First-principles data

[r2SCAN on HSE06 geometries] diamond cubic Si (Fd-3m), interstitial Sc, charge 0, spin 3/2, about Td symmetry, nucleus: Si with 4 Si at 2.34 to 2.45 Å and 1 Sc at 2.79 Å, 2.79 Å from the atom with the most spin, mean of 6 alike (remark: the ground state is unsure; sensitive to the k-mesh): spin-up minus spin-down electron count in the atom's Voronoi cell = 0.122 electrons
[r2SCAN+rVV10 with HSE06 band edges] orthorhombic germanium(II) selenide, point defect C_Se, Δμi = 0 for all elements, relative to the elemental phases (remark: not checked against measurements): formation energy (EF = Eg/2) = 3.19 eV, ground-state defect charge for EF − EV = Eg/2 = -2 e
[HSE06 (partly with r2SCAN force constants) + T-matrix and Boltzmann transport] GaAs, Br-for-As substitution, net charge +2 per defect, number density 1 x 10^20/cm^3, scattering by free charge carriers excluded (remark: the same calculation in r2SCAN missed its lab check on dopants that give free carriers; the defect's scattering is probably a little low): κph at T = 200 K = 34.9 W m-1 K-1, κph at T = 400 K = 20.3 W m-1 K-1, κph at T = 600 K = 14.4 W m-1 K-1
[optB88-vdW//r2SCAN+rVV10] clean Cu(111) surface, bis(ethylcyclopentadienyl)ruthenium adsorbed on a full inhibitor layer of benzotriazole (bound by benzotriazole → C6H4N3* + ½ H2; 4.7 per nm²), less one molecule per cell,, lateral cell area: 1.48 nm² (remark: not checked against measurements): adsorption energy for molecular (undissociated) adsorption, negative if favorable = -0.78 eV
[rev-vdW-DF2] Rh(211) with adsorbed CH₂CHCHCO: ΔE_ZPE upon adsorption = 0.04 eV, net Bader charge of the adsorbate = -0.37 e, ΔΦ (after minus before adsorption) at one adsorbate per 1.07 nm² = -0.51 eV, ω_max of the adsorbate (harmonic) = 3078 cm-1
[r2SCAN+SOC] cubic LiMgPdSb (F-43m), DFT-r2SCAN optimised crystal structure (remark: the lattice has imaginary phonons at 295 K in one or more functionals): Sharvin conductance per unit area through the (001) plane = 0.103 ×10¹⁵ S/m², Sharvin conductance per unit area through the (110) plane = 0.106 ×10¹⁵ S/m², Sharvin conductance per unit area through the (111) plane = 0.107 ×10¹⁵ S/m²
[r²SCAN] α-quartz SiO2 (P3221), C on Si's site next to S on O's site, charge 0, C1 symmetry: average distance between the defect C atom and 3 neighboring O atoms = 1.384 angstrom, total spin magnetic moment = 0 Bohr magnetons
[PBE0-D3(BJ)//ωB97X-D3(BJ)] gas-phase reaction MoF6 + cyclo[CH2SiH2CH2SiH2] → Mo(CH2SiH2CH2SiH2F)F5, second reactant: a molecular model of a carbosilane ring of two Si; surface modeled: a low-k organosilicate (remark: not checked against measurements): heat of reaction ΔH at 298 K = -103.9 kJ mol⁻¹
[transition-state theory on rev-vdW-DF2//r2SCAN+rVV10] bare C54-TiSi2(001), HfCl4 adsorbed on a full inhibitor layer of butanal (bound by butanal → C4H7O* + H*; 3.8 per nm²), 1.57 nm² cell, gas at 10 Pa (remark: not checked against measurements; the inhibitors move aside, over an unknown barrier; the slab has a lower form; with estimated vibrations): lg θeq for molecular adsorption at 250 °C, with no reactions considered = -1.6
[detailed balance with unit sticking on RPBE//rev-vdW-DF2] Si-terminated hexagonal MoSi₂(10-11) with adsorbed CO (remark: the same calculation in rev-vdW-DF2 missed its lab check on binding energies): desorption rate constant at 200 °C, log10(k/s⁻¹) = 6.4, desorption rate constant at 300 °C, log10(k/s⁻¹) = 8.0, desorption rate constant at 400 °C, log10(k/s⁻¹) = 9.1
[r²SCAN] amorphous In-Ga-Zn oxide (In:Ga:Zn = 4:1:1), O atom (bonded to 3 In and 1 Zn; 3.82 Å from the defect) at interstitial H (charge +1; as a hydroxyl; nearest metals Zn at 2.2 Å, Zn at 2.3 Å, In at 2.7 Å, In at 2.7 Å and In at 2.8 Å) (remark: not checked against measurements; a learned potential made the glass; includes a lasting rearrangement of the glass; without the cell's charged background, about 0.2 eV higher per unit of positive charge; with the core hole its sign may differ): initial-state O 1s core-level binding energy shift relative to the O average in the defect-free film = 0.38 eV, initial-state chemical shift of the O 1s XPS binding energy from the same atom's defect-free value = 0.25 eV
[ωB97M-V without VV10//ωB97X-D3(BJ)] gaseous ZrO(OH)2, name: dihydroxooxozirconium (remark: not checked against measurements): α_iso (static, electronic) = 7.10 Å^3
[r2SCAN-D4/SMD//B3LYP-D4 with no outer waters] the aqueous equilibrium [Cu(H2O)4]⁺ + C4H13N3 ⇌ [Cu(C4H13N3)(H2O)]⁺ + 3 H2O, ligand, in any protonation state: diethylenetriamine (remark: the same calculation in ωB97M-V/SMD missed its lab check; the method's mean absolute error on like measurements is 8.8 log units): common logarithm of the equilibrium binding constant at 25 °C = 18.7
[HSE06] monoclinic hafnium dioxide (P2₁/c), point defect Cᵢ, total magnetic moment 1 μB for q = -3 and 0 μB for q = -4, metastable configuration at q = -4 (remark: one charge is never the lowest (negative U); the same atoms are lower as another defect; such barriers missed their lab check, and real ones can be far lower): ΔEb for electron capture, q = -3 (classical, from potential energy curves along the configuration coordinate) = 0.00 eV, Marcus barrier height for electron trapping at the defect with charge -3 = 0.00 eV
[binary-encounter-Bethe (BEB) theory on Hartree-Fock orbitals with an ωB97M-V threshold] gaseous OsO2, name: osmium dioxide (remark: not checked against measurements; Hartree-Fock's electronic state may differ from DFT's): ionization rate constant Kiz for Maxwellian electrons at Te = 2 eV = 8.8e-17 m³/s, ionization rate constant Kiz for Maxwellian electrons at Te = 3 eV = 8.8e-16 m³/s, ionization rate constant Kiz for Maxwellian electrons at Te = 5 eV = 6.8e-15 m³/s, ionization rate constant Kiz for Maxwellian electrons at Te = 10 eV = 4e-14 m³/s
[r2SCAN+rVV10] α-PbO2-type SnO2, stress-free, space group Pbcn (remark: not checked against measurements; the α-PbO2-type cell's phonons weren't tested): average Sn–ligand bond length = 2.063 angstrom, effective CN of Sn atoms = 6